Calculated properties

When Pb2TiSnO6 (I4/m, no. 87) is calculated with DFT (PBEsol), the theoretical minimum direct band gap is 2.261 eV.

We ran vdW-DF on YInGa2N4 (Pmmm, no. 47) (at 5 GPa) and found that its cell volume per atom is 12.5 Å^3/atom.

When SnZn3Fe8O16 (P-4m2, no. 115) is calculated with DFT (r2SCAN), the maximum site-projected spin moment is 4.090 μ_B.

When PbSn2O3 (P4/nmm, no. 129) is calculated with rev-vdW-DF2, the cell volume per atom is 18.8 Å^3/atom.